Simulation summary

Crystal, Space group, System, Method, Remark, Result
hexagonal gallium(III) nitride, -, "Si_Ga–H_i, spin magnetic moments of 1 and 0 μB in charge states +1 and 0, respectively", HISS, "one charge is never the lowest (negative U); the pair isn't bound at some charges; such barriers missed their lab check, and real ones can be far lower", "E_b,n (classical, CC diagram, q = +1 before capture) 0.21 eV; Marcus electron-capture barrier, q = +1 0.19 eV; hole capture barrier E_b (classical, CCD, initial charge state q = 0) 0.05 eV; Marcus activation energy for hole capture by the defect in charge state 0 0.02 eV"
wurtzite aluminium nitride, -, "Tc_Al, spin magnetic moments of 1 and 0 μB in charge states +1 and 0, respectively", DFT-r2SCAN, "such barriers missed their lab check, and real ones can be far lower", "E_b,n (classical, CC diagram, q = +1 before capture) 1.75 eV; Marcus electron-capture barrier, q = +1 1.29 eV; Marcus activation energy for hole capture by the defect in charge state 0 1.17 eV"
antiferrodistortive strontium titanium oxide, -, "Rh_Ti, spin magnetic moments of 2 and 1 μB in charge states +1 and 0, respectively", DD-r2SCAN, "depends on the cell's size; may include a distortion of the host itself; from an extrapolated curve; such barriers missed their lab check, and real ones can be far lower", "E_b,n (classical, CC diagram, q = +1 before capture) 0.83 eV; hole capture barrier E_b (classical, CCD, initial charge state q = 0) 0.03 eV"
β-gallia, C2/m, "N_O–V_O, on O bonded to 3 Ga at 1.91 Å on average and O bonded to 4 Ga at 2.01 Å on average, magnetization 1 μB per cell at charge 0 and 0 μB per cell at charge -1, not the lowest-energy form at charge -1", DFT-r2SCAN, "one charge is never the lowest (negative U); such barriers missed their lab check, and real ones can be far lower", "E_b,n (classical, CC diagram, q = 0 before capture) 0.05 eV; Marcus electron-capture barrier, q = 0 0.05 eV"